DFT results

According to transition-state theory on optB88-vdW//r2SCAN+rVV10, bis(cyclopentadienyl)ruthenium adsorbed on a full inhibitor layer of acetic acid (bound by AcOH + NH2* → C2H3O2* + NH3; 4.3 per nm²), less one molecule per cell, on amorphous Si3N4 surface with 4.3 NH2 nm⁻² and 4.3 NH nm⁻² (1.16 nm² cell) (remark: not checked against measurements; one patch of a glass that a learned potential made; the slab has a lower form; with estimated vibrations) has an Arrhenius activation energy of molecular desorption at 250 °C of 0.85 eV, a log10 of the molecular desorption rate constant in s⁻¹ at 150 °C of 6.1, a log10 of the molecular desorption rate constant in s⁻¹ at 250 °C of 8.1 and a log10 of the molecular desorption rate constant in s⁻¹ at 350 °C of 9.4. At the transition-state theory on optB88-vdW//r2SCAN+rVV10 level, tetrakis(dimethylamido)hafnium adsorbed on a full inhibitor layer of butyltrihydroxysilane (bound by Si(nBu)(OH)3 + H* → SiC4H11O2* + H2O; 2.8 per nm²), less one molecule per cell, on amorphous SiO2 surface bearing 4.1 OH groups per nm² (1.45 nm² cell) (remark: not checked against measurements; a better pose may have been missed; one patch of a glass that a learned potential made; the slab has a lower form; with estimated vibrations) shows an Arrhenius activation energy of molecular desorption at 250 °C of 1.15 eV, a log10 of the molecular desorption rate constant in s⁻¹ at 150 °C of 8.6, a log10 of the molecular desorption rate constant in s⁻¹ at 250 °C of 11.2 and a log10 of the molecular desorption rate constant in s⁻¹ at 350 °C of 13.0. According to transition-state theory on rev-vdW-DF2//r2SCAN+rVV10, tricarbonyl(trimethylenemethane)ruthenium adsorbed on a full inhibitor layer of 3-hexyne (bound by hexyne → C6H9* + ½ H2; 3.4 per nm²), less one molecule per cell, on bare W(110) (1.48 nm² cell) (remark: not checked against measurements; with estimated vibrations) has an Arrhenius activation energy of molecular desorption at 250 °C of 0.98 eV, a log10 of the molecular desorption rate constant in s⁻¹ at 150 °C of 8.6, a log10 of the molecular desorption rate constant in s⁻¹ at 250 °C of 10.8 and a log10 of the molecular desorption rate constant in s⁻¹ at 350 °C of 12.3.